Calculated properties

compound	space group	case	method	remark	result
amorphous In-Zn mixed oxide with a molar In-to-Zn ratio of 1:3	-	In atom (bonded to 6 O at 2.16 to 2.34 Å), defect-free quenched configuration #4	LAK on r2SCAN geometries	such values missed their lab check, which had only other elements; a learned potential made the glass	quadrupole coupling C_Q of ¹¹⁵In 125 MHz
gaseous MoH2	-	name: molybdenum dihydride	binary-encounter-Bethe (BEB) theory on Hartree-Fock orbitals with an ωB97M-V threshold	not checked against measurements; Hartree-Fock's electronic state may differ from DFT's	electron-impact ionization rate coefficient (Maxwellian electrons, kT = 2 eV) 4.2e-16 m³/s; electron-impact ionization rate coefficient (Maxwellian electrons, kT = 3 eV) 2.8e-15 m³/s; electron-impact ionization rate coefficient (Maxwellian electrons, kT = 5 eV) 1.5e-14 m³/s; electron-impact ionization rate coefficient (Maxwellian electrons, kT = 10 eV) 6.1e-14 m³/s
perovskite BaTiO3 with 4 Ca for Ba in 8 formula units	-	one quasi-random cell, stress-free, space group Pmm2, pseudocubic axes a ≤ b ≤ c, single domain at 0 K and fixed strain	r2SCAN+rVV10 with PBEsol's Born charges and ε∞	this method missed its lab check; the perovskite cell's tilts and polarity may come from its cation order; the cell is polar, so this may be a frozen ferroelectric's response	permittivity between fields of ±1 MV/cm (along b) 127; polarization induced by 1 MV/cm (along b) 11.16 μC/cm²; energy density stored at 1 MV/cm (along b) 5.08 J/cm³
ionizing collision of an electron with a free AlFCl molecule producing AlCl + F⁺ + 2e	-	-	CCSD(T)//ωB97X-D3(BJ)	not checked against measurements	thermochemical threshold energy at 0 K 21.96 eV
Co-doped polar orthorhombic ZrO2 (Pca2₁) with Co on 3.12% of cation sites and charge-compensating vacancies on 1.56% of O sites	-	fully relaxed, one Zr31CoO63 SQS, uniform shift-across (SA) switching path through Pbcm, O passing through the cation planes	r2SCAN	the same calculation in r2SCAN+rVV10 missed its lab check; real films switch at far lower fields	intrinsic coercive field from the path's steepest slope (forward) 14.2 MV/cm; intrinsic coercive field from the path's steepest slope (backward) 14.2 MV/cm
amorphous 3:2:1 indium-gallium-zinc oxide	-	O atom (bonded to 3 In and 1 Zn; 2.48 Å from the defect) at interstitial H (charge -1; as H on metal; nearest metals Ga at 1.8 Å, In at 2.0 Å, Zn at 2.4 Å, In at 2.5 Å and Ga at 2.8 Å)	HSE06 on r2SCAN geometries	such values missed their lab check; a learned potential made the glass; usually not the lowest form at this charge; includes a lasting rearrangement of the glass	quadrupole coupling C_Q of ¹⁷O -2.47 MHz
gaseous InCl2Br	-	name: bromodichloroindium	binary-encounter-Bethe (BEB) theory on Hartree-Fock orbitals with an ωB97M-V threshold	not checked against measurements	peak total electron-impact ionization cross section 13.1 Å²; electron energy at the peak of the ionization cross section 71 eV
initially bare amorphous Al2O3, after replacing 9.9 O per nm² by 2 F each	-	1.11 nm² cell	r2SCAN+rVV10	a rebuilt layer, which a real surface needn't reach; from a provisional projection; one patch of a glass that a learned potential made; the slab may be too thin	mean F-Al ICOHP (added F bonded to 2 Al) -5.20 eV; mean F-Al bond order ICOBI (added F bonded to 2 Al) 0.38
cubic gallium phosphide	-	magnesium interstitial defect	HSE06	a lower state may be missing; this method missed its lab check	highest stable charge 2 e; lowest stable charge 0.00 e
isolated neutral Fe–Ga atom pair	-	lowest state identified, spin-unrestricted SCF	scalar-relativistic r2SCAN	-	net number of unpaired spins (0.25 Å apart) 1; net number of unpaired spins (0.3 Å apart) 1; net number of unpaired spins (0.35 Å apart) 1; net number of unpaired spins (0.4 Å apart) 1; net number of unpaired spins (0.45 Å apart) 1; net number of unpaired spins (0.5 Å apart) 1
Ge (Fd-3m) with In on 0.781% of the Ge sites (3.4×10²⁰ cm⁻³)	-	periodic array of neutral dopants, at the undoped r2SCAN lattice, no spin-orbit coupling, conduction band edge taken at L	r2SCAN	not checked against measurements	Fermi level below the valence band edge (undoped host with as many holes in rigid bands) 0.214 eV; density of states at the Fermi level (undoped host with as many holes in rigid bands) 2.6e+21 per eV per cm³
adsorbate-free monoclinic HfO2(-111) surface	-	ordered monolayer of the sulfonic acid C4H10O3S (R-SO3H → RSO3* + H*, R = butyl, H* on a surface anion), surface density 2.29 molecules per nm², 1 in each cell	rev-vdW-DF2	this kind of calculation missed its lab check; such changes were mostly too negative	change in work function on coating (the step in the vacuum level, with no band bending) -1.34 eV
SiI2CH3 adsorbed on the Si-terminated (10-11) surface of hexagonal MoSi2	-	-	optB88-vdW//rev-vdW-DF2	the same calculation in rev-vdW-DF2 missed its lab check; the surface itself rearranges	formation energy (against CH4(g), SiH4(g), HI(g) and H2(g)) -2.47 eV
near-interface Ga dangling bond with three N back-bonds at SiO2 on both polar faces of GaN	-	0.7 Å into the GaN from interface 1, the Ga face, (0001), of GaN against SiO2, total charge +1, reaction: Ga-H + H on an anion → bare Ga + H2	r2SCAN + harmonic transition-state theory	one path at one site in one model; only H's modes are counted, with one too many at the saddle; no tunnelling; not checked against measurements	kinetic isotope effect on the forward rate, hydrogen over deuterium (at 125 °C) 1.9; kinetic isotope effect on the forward rate, hydrogen over deuterium (at 400 °C) 1.4; kinetic isotope effect on the reverse rate, hydrogen over deuterium (at 125 °C) 1.3; kinetic isotope effect on the reverse rate, hydrogen over deuterium (at 400 °C) 1.2
monoclinic zirconia	-	zirconium–oxygen divacancy, charge -1, spin 1/2, on the O site with 3 Zr at a mean 2.09 Å, about C1 symmetry, nucleus: Zr with 7 O at 2.05 to 2.27 Å, 4.63 Å from the atom with the most spin	HSE06	this charge is never the stable one	quadrupole coupling eQVzz/h of ⁹¹Zr -24.2 MHz; field-gradient asymmetry η 0.24; net spin on the atom (in its Voronoi cell) 0.002 electrons; net d spin on the atom (in its PAW sphere) 0.001 electrons
alpha-quartz silica	-	nitrogen-for-oxygen substitution, charge 0, spin 1/2, about C1 symmetry, nucleus: O with 2 Si at 1.61 Å, 2.66 Å from the atom with the most spin	HSE06	-	principal ¹⁷O hyperfine value (smallest in size) -7.16 MHz; principal ¹⁷O hyperfine value (middle in size) -7.37 MHz; principal ¹⁷O hyperfine value (largest in size) -21.5 MHz; core-polarization part of the isotropic ¹⁷O hyperfine coupling 3.48 MHz
gas-phase reaction HfCl3(OtBu) → HfCl3(OH) + Me2C=CH2	-	-	r2SCAN-D4//PBE0-D3(BJ)	not checked against measurements	activation enthalpy at 298 K (one step) 187.7 kJ/mol
AlF2 adsorbed on the Mo (110) facet	-	-	optB88-vdW//rev-vdW-DF2	the same calculation in rev-vdW-DF2 missed its lab check	formation energy (against Al(s), HF(g) and H2(g)) -4.21 eV
cleavage of the Zn–O bond in the Zn(OH)(H2O)2–OZn(OH)(H2O)2 cluster (a model of In, Ga, Zn or Sn oxide, e.g. IGZO or ITO) by aqueous H2PO4⁻	-	3 additional explicit waters, etchant concentration 1 mol L⁻¹, via initial coordination of the entering ligand to the metal, not the lowest route located	ωB97M-V/C-PCM//B3LYP-D4	this method missed its lab check; the metal has fewer neighbors than in many solids, so may react far more easily than its film; the metal may hold too few waters; ωB97M-V's barriers on metals are below measured ones; forms with a further bridge, which can be much lower, were left out	Gibbs energy barrier at 25 °C (largest rise from the reactants or any minimum reached first) 46.8 kJ/mol
copper dialuminide (CuAl2)	I4/mcm, tetragonal	interstitial nitrogen (N(i)) diffusion, slowest axis, ∥ (001) plane	r2SCAN+rVV10 + harmonic transition-state theory on rescaled r2SCAN geometries and vibrations	not checked against measurements	log10 of the diffusivity in m²/s (100 °C) -42.4; log10 of the diffusivity in m²/s (400 °C) -25.9; log10 of the diffusivity in m²/s (800 °C) -18.3; activation energy of diffusion (Arrhenius slope at 400 °C) 2.74 eV; log10 of the diffusion prefactor D0 in m²/s (400 °C) -5.4
gaseous BCl2(OEt)	-	name: dichloro(ethoxy)borane	r2SCAN-D4//ωB97X-D3(BJ)	not checked against measurements; the ion is at best metastable	anion vertical detachment energy 1.70 eV
amorphous In-Ga oxide (In:Ga = 1:2)	-	In atom (with a share of the trapped electrons; neighbours O at 2.12, 2.15, 2.18 and 2.62 Å; nearest metal In at 2.72 Å; 2.85 Å from the defect) at interstitial H (charge -1; as a hydroxyl; nearest metals Ga at 2.4 Å, In at 2.5 Å, In at 2.8 Å, Ga at 2.9 Å and Ga at 3.0 Å)	r2SCAN	such values missed their lab check, which had only other elements; a learned potential made the glass; it may ionize in a larger cell; metals trap two of the electrons, and in HSE06 such forms are almost never as stable as charge +1	quadrupole coupling C_Q of ¹¹⁵In -272 MHz; field-gradient asymmetry η 0.43
equilibrium [GeCl3(OH)2]⁻(aq) + H2O ⇌ [GeCl3(OH)3]²⁻(aq) + H⁺(aq)	-	-	ωB97M-V/SMD//B3LYP-D4 with 12 explicit outer waters	this method missed its lab check; the method's mean absolute error on like measurements is 1.6 log units	pKa at 25 °C 6.4; standard Gibbs energy of reaction at 25 °C 36.4 kJ/mol
Dy2O3	Ia-3	B on O's site	HSE06	-	zero phonon line (hole capture at charge +3) 2.74 eV; relaxation energy (hole capture at charge +3) 2.70 eV
La3Se4	I-43d, cubic	r2SCAN-optimized geometry	r2SCAN + spin-orbit coupling	without dispersion, so weakly bound layers or chains may lie too far apart	product ρλ of resistivity and mean free path (constant mean free path) 26.2 ×10⁻¹⁶ Ω m²
amorphous 3:1:2 indium-gallium-zinc oxide	-	Ga atom (bonded to 5 O; 3.93 Å from the defect) at interstitial H (charge -1; as H on metal; nearest metals In at 1.7 Å, Ga at 2.9 Å, In at 3.0 Å, In at 3.4 Å and In at 3.4 Å)	LAK on r2SCAN geometries	such values missed their lab check; a learned potential made the glass; usually not the lowest form at this charge	quadrupole coupling C_Q of ⁷¹Ga -15.0 MHz
Sc-N bond breaking by OH⁻(aq) in ScN modeled as a Sc(OH)2(H2O)-NHSc(OH)2(H2O) cluster	-	3 extra explicit H2O, [etchant] = 1 M, hydrolysis pathway	ωB97M-V/C-PCM//B3LYP-D4	this method missed its lab check; the change with temperature is unreliable; the metal has fewer neighbors than in many solids, so may react far more easily than its film; the metal may hold too few waters; ωB97M-V's barriers on metals are below measured ones; forms with a further bridge, which can be much lower, were left out	log10 of the Eyring rate per bond in s⁻¹ (80 °C, 1 mol/L of etchant) 5.9
isolated neutral Be–Ge atom pair	-	lowest electronic state found, relative to the separated-atom limit	scalar-relativistic r2SCAN	not checked against measurements	interaction energy (0.35 Å apart) 736.4 eV; interaction energy (0.4 Å apart) 536.6 eV; interaction energy (0.45 Å apart) 398.1 eV; interaction energy (0.5 Å apart) 296.9 eV; interaction energy (0.6 Å apart) 167.8 eV; interaction energy (0.7 Å apart) 99.06 eV
gas-phase dissociation AsH(NMe2) → As(NMe2) + H	-	-	r2SCAN-D4//ωB97X-D3(BJ)	not checked against measurements; a ground state's spin is unsure	bond dissociation energy at 0 K 2.90 eV
zb-AlN:Sc with Sc on 37.5% of cation sites	-	cell and ions relaxed to zero stress, single Al30Sc18N48 SQS cell	r2SCAN	-	lattice constant a 4.558 Å
underdense amorphous InGaZnO4 of density 5.53 g/cm³	-	Zn atom (neighbours O at 1.97, 2.00, 2.02, 2.08 and 2.27 Å; nearest metal Ga at 2.77 Å; 2.77 Å from the defect) at interstitial H (charge 0; as H on metal; nearest metals Zn at 1.8 Å, Zn at 1.8 Å, Zn at 2.8 Å, Ga at 3.1 Å and Ga at 3.1 Å)	HSE06 on r2SCAN geometries	a learned potential made the glass; the structure isn't a minimum in HSE06; this form is never the stable one in HSE06	net s spin on the atom (in its PAW sphere) -0.002 electrons; net p spin on the atom (in its PAW sphere) -0.002 electrons; net d spin on the atom (in its PAW sphere) 0.001 electrons
clean, distorted cubic TaN(100) surface	-	C atom (bonded to 3 H and Si, and to Ta of the surface; one of 2 alike) of intact adsorbed SiMe3(NHSiMe3), areal coverage of 0.65 per square nanometer	r2SCAN+rVV10	the thin slab distorts; the surface is metastable, as it has a lower form; at best metastable, as a reacted form is lower	shortest bond length C-H 1.09 Å; longest bond length C-H 1.10 Å; bond length C-Si 1.87 Å; bond length C-Ta (to the surface) 2.75 Å; height above the adsorbate-free surface's top heavy atom 2.0 Å